DFT results

| Formula | Space group | System | Method | Remark | Electron affinity [eV] |
|---|---|---|---|---|---|
| rhombohedral SrNiH6 | No. 166 | (11-20) slab, 11.6 Å thick film | LDA | - | 3.94 |
| rhombohedral Mg2Cd3S5 | No. 166 | (11-20) slab, 3.8 Å thick film | r2SCAN | - | 3.94 |
| GaAl4P2As3 | I-4m2 | (100) surface, 5.9 Å film | HSE06 | - | 4.89 |
| rhombohedral NiGeO3 | No. 148 | (0001) slab, 13.6 Å thick film | N12 | - | 4.49 |
| tetragonal CaCoF4 | No. 88 | (0 0 1) slab, 10.9 Å thick film | HSE06 | - | 2.21 |
| CaBiO2Cl | P21/m | (010) surface, 10.2 Å film | PBEsol | - | 2.37 |
| monoclinic K2HOBr | No. 11 | (0 1 0) slab, 6.3 Å thick film | HISS | - | 1.15 |
| CsAlSe2 | Ama2 | (110) surface, 11.0 Å film | r2SCAN+D4 | doubtful: the cells may differ in a second way, such as a distortion that only some of them made, so their differences needn't come from the stated change | 2.51 |
| cubic NaSrAs | No. 216 | (1 1 0) slab, 10.1 Å thick film | r2SCAN | - | 2.39 |
| tetragonal Li2PbGeSe4 | No. 121 | (1 0 0) slab, 10.3 Å thick film | optB86b-vdW | - | 4.39 |
| trigonal BaMgAsH | No. 156 | (11-20) slab, 4.5 Å thick film | r2SCAN | - | 1.94 |
| tetragonal CdHg4S2Se3 | No. 119 | (1 0 0) slab, 4.3 Å thick film | HSE06 | - | 3.86 |
| Hf3Zr2Se10 | - | Zr-site Sn (Sn_{Zr}) in a sheet, site fraction 1/4 | r2SCAN | - | 5.53 |
| orthorhombic Ag3AuS2 | No. 72 | (0 1 0) slab, 19.0 Å thick film | HSE12+SOC | - | 3.16 |
| rhombohedral SrMnF6 | No. 166 | (11-20) slab, 7.1 Å thick film | HSE06 | - | 5.39 |
| cubic LiZrRhSn | No. 216 | (1 1 0) slab, 4.5 Å thick film | optB88-vdW | - | 3.11 |